Computed values

We ran transition-state theory on rev-vdW-DF2//r²SCAN+rVV10 (no better than guessing on published processes) on the initial uptake of bis(ethylcyclopentadienyl)ruthenium after the inhibitor butanethiol (100 Pa; a full layer wherever it stays) on wurtzite CoO(0001) with 5.7 bridging OH per nm² (a model of cobalt's native oxide) versus methylated amorphous SiO2 (a model of SiOCH), with 2.8 Si-CH3 and 1.4 OH per nm² (precursor at 10 Pa) (remark: this method missed its lab check on sticking probabilities; first steps on ideal surfaces, not a film's selectivity; one patch of a glass that a learned potential made; the limits are for a further step that takes 1 s or no time; the slab may have a lower form; this approach missed its lab check on selectivity; this method nearly closes the oxide's gap; uptake on SiOCH may be too high; uptake on oxidised Co may be too low) and found that its lower-bound estimate of the decadic logarithm of the uptake-rate ratio of oxidised Co to SiOCH at 150 °C is -61.0 and its upper estimate of the log10 relative uptake rate, surface-oxidized Co versus SiOCH, at 150 °C is -58.0.